PBE run on MnCoB2 in P21/m (remark: doubtful: it includes the strain energy of another functional's geometry) finished: heat of formation = -0.42 eV atom⁻¹
revPBE run on Ga2BiI in P-6m2 (remark: doubtful: it includes the strain energy of another functional's geometry) finished: heat of formation = -0.03 eV atom⁻¹
PBEsol run on HfSnTe4 in P-4m2 finished: heat of formation = -0.27 eV atom⁻¹
PBE run on Ti2CoCu in P4/mmm (remark: doubtful: it includes the strain energy of another functional's geometry) finished: heat of formation = -0.19 eV atom⁻¹
PBE run on Mg4Se3Te in P3m1 finished: heat of formation = -1.15 eV atom⁻¹
PBE run on Mg2ZrO4 in Imma (remark: doubtful: it includes the strain energy of another functional's geometry) finished: heat of formation = -3.07 eV atom⁻¹
PBE+D3(BJ) run on Cs2AuInBr6 in P4/mmm (remark: doubtful: it includes the strain energy of another functional's geometry) finished: heat of formation = -1.27 eV atom⁻¹
PBEsol+D3(BJ) run on NaSH in Pbcm finished: heat of formation = -0.79 eV atom⁻¹; vs measured: NaSH (II, R-3m): formation enthalpy -0.817 eV/atom
PBEsol+D3 run on CaZn3O4 in P3m1 (remark: doubtful: it includes the strain energy of another functional's geometry) finished: heat of formation = -1.76 eV atom⁻¹
BLYP run on Sn2CSi in P-4m2 finished: heat of formation = 0.69 eV atom⁻¹
PBEsol run on RuCo in P3m1 finished: heat of formation = 0.13 eV atom⁻¹
PET-OMAD-S (machine-learned potential) run on TlNa2 in P6/mmm finished: heat of formation = -0.09 eV atom⁻¹